Compound & Space group & System & Functional & Remark & Result \\
\hline
α-GeS & - & two-dimensional (2D) nanosheet, 3-layer stack & rVV10 & doubtful: the k-mesh, or the interpolation on it, may be too coarse & cleavage energy 0.53 J m⁻² \\
ordered W$_{0.5}$Mo$_{0.5}$Te$_2$ & #59 & two-dimensional (2D) nanosheet, 4-layer stack & optB88-vdW & - & theoretical band-gap energy 0.86 eV \\
alpha-WB(110) & - & 5.6 Å thick layer & PET-OMat-S (machine-learned potential) & - & specific surface energy 2.57 J m⁻² \\
AuPdSn$_2$(11-20) & #164 & 8.5 Å thick layer & PET-OMat-S (machine-learned potential) & - & specific surface energy 0.64 J m⁻² \\
Ga$_2$AlAs$_2$N & #6 & - & revPBE+D3(BJ) & - & theoretical band-gap energy 0.00 eV \\
WMoS$_2$Se$_2$ & #8 & two-dimensional (2D) nanosheet, 2-layer stack & DFT (LDA) & doubtful & ionization energy 5.45 eV \\
Ta$_2$Si & #140 & - & MACE-MPA-0 (machine-learned potential) & - & atomic volume 16.2 Å3/atom \\
ordered Fe$_2$Sb$_{0.5}$As$_{0.5}$ & #99 & - & MACE-MPA-0 (machine-learned potential) & - & atomic volume 14.6 Å3/atom \\
HfMoWTiO8 & Pmmm & - & AM05+U & doubtful: it includes the strain energy of another functional's geometry & ΔH$_{mix}$ relative to HfW$_2$TiO$_8$ (Pmmm) and HfMo$_2$TiO$_8$ (Pmmm) -12.23 meV per atom \\
ordered Sn$_{0.5}$Si$_{0.5}$O$_2$ & #65 & - & rigid-ion Morse (force field) & - & atomic volume 10.1 Å3/atom \\
Sc$_2$AlGaO$_6$ & #146 & - & DFT-PBE & - & atomic volume 10.6 Å3/atom \\
CoAg(10-10) & #166 & 3.9 Å thick layer & DFT (LDA) & doubtful: it includes the strain energy of another functional's geometry & specific surface energy 1.82 J m⁻² \\